Simulation summary

| crystal | case | functional | remark | O-O bond length [Å] | highest harmonic wavenumber of the defect's atoms, with the host held [cm-1] | mean Bader charge of that O [e] |
|---|---|---|---|---|---|---|
| defect of charge +2 consisting of holes self-trapped as a peroxide in an amorphous oxide of indium, gallium and zinc in the atomic ratio 1:4:1 | charge +2, as a peroxide ion, with O bonded to Ga at 1.86 Å, and O bonded to Ga at 1.99 Å, Zn at 2.00 Å | r²SCAN | a learned potential made the glass | 1.487 | 882 | -0.70 |
| oxygen interstitial defect in amorphous In-Ga-Zn oxide of metal composition In:Ga:Zn = 3:1:2 | charge 0, as a peroxide ion, with O bonded to In at 2.15 Å, In at 2.17 Å, and O bonded to Zn at 2.00 Å, In at 2.26 Å | r²SCAN | a learned potential made the glass | 1.483 | 890 | -0.71 |
| an interstitial O2 molecule in amorphous Ga-Zn oxide (Ga:Zn = 1:5) | charge -2, as a peroxide ion, with O bonded to Zn at 2.09 Å, Zn at 2.10 Å, and O bonded to Zn at 1.97 Å, Zn at 2.01 Å, Zn at 2.08 Å | r²SCAN | a learned potential made the glass | 1.482 | 862 | -0.72 |
| O₂ interstitial in melt-quenched amorphous InGaZnO₄ (quench rate: 3 K/ps) | charge -1, as a superoxide ion, with O bonded to Zn at 2.10 Å, and O bonded to In at 2.26 Å | r²SCAN | a learned potential made the glass | 1.320 | 1177 | -0.40 |
| self-trapped-hole peroxide center with net charge +2 in amorphous In-Zn mixed oxide ([In]:[Zn] = 1:3) | charge +2, as a peroxide ion, with O bonded to Zn at 2.05 Å, Zn at 2.19 Å, Zn at 2.30 Å, and O bonded to In at 2.21 Å, Zn at 2.32 Å, In at 2.34 Å | r²SCAN | a learned potential made the glass; the holes would rather be in the valence band | 1.498 | 819 | -0.71 |
| an interstitial O2 molecule in amorphous In-Ga-Zn oxide (In:Ga:Zn = 2:1:1) | charge -1, as a superoxide ion, with O bonded to In at 2.30 Å, In at 2.45 Å, and O bonded to no metal | r²SCAN | a learned potential made the glass | 1.324 | 1158 | -0.38 |
| interstitial O₂ molecule in a-InGaZnO of composition In:Ga:Zn = 10:1:1 | charge 0, as a triplet O2 molecule, with O bonded to In at 2.61 Å, and O bonded to Zn at 2.40 Å | r²SCAN | a learned potential made the glass | 1.217 | 1475 | -0.10 |
| defect of charge +2 consisting of holes self-trapped as a peroxide in an amorphous oxide of indium, gallium and zinc in the atomic ratio 1:1:2 | charge +2, as a peroxide ion, with O bonded to Zn at 2.13 Å, Zn at 2.19 Å, In at 2.39 Å, and O bonded to Ga at 1.96 Å, In at 2.21 Å, Zn at 2.31 Å | r²SCAN | a learned potential made the glass; the holes would rather be in the valence band | 1.528 | 783 | -0.73 |